LiCdInSe3 [Cm]
functional: MACE-MPA-0 (machine-learned potential)
lowest optical phonon at the zone centre (negative if imaginary): 42.75 cm⁻¹

Ta3Ti3N4 [P4mm], same cell size and shape as Ta3W3N4
functional: HSE06
density of states within about 0.2 eV of the Fermi level: 0.410 states/eV per atom

Zr3NbGa2C2 [P3m1]
functional: revTPSS
density of states within about 0.2 eV of the Fermi level: 0.365 states/eV per atom

ZnAl2SnSb4 [I-42m]
functional: DD-r²SCANH
calculated smallest direct gap: 1.159 eV

Cs2CaS2O8 [R-3m]
functional: PBEsol
energy of formation: -2.1 eV per atom

V2Sn [I4/mmm]
functional: HSEsol
volume: 15 Å³ per atom

W2CrSi2C5 [P3m1]
functional: PBEsol
density of states within about 0.2 eV of the Fermi level: 0.425 states/eV per atom
spin polarisation near the Fermi level: 15.58 %
largest spin moment on one atom: 1.041 μB

AgPbBr2Cl [Pm]
functional: HSE06
calculated band gap: 3.8 eV

ordered Zn0.5Cd0.5Sb2 [Pc]
functional: PBEsol
mean electron mass: 0.10 electron masses

hcp Ag [P6_3/mmc], +4.5% shear deformation between [0001] and [11-20]
functional: HSE12s
lowest optical phonon at the zone centre (negative if imaginary): 65.07 cm⁻¹

beta-TeO3, uniaxial strain ∥ [0001]: +0.8%
functional: r2SCAN
mean transverse strain: -0.368 %

Ba2Pd3 [Immm]
functional: HSE06
energy of formation: -0.7 eV per atom